Computed values

RhCo7 (space group P-6m2), -1.2% biaxial strain in the (11-20) plane
functional: GGA-PBEsol
cell volume per atom: 11 A^3/atom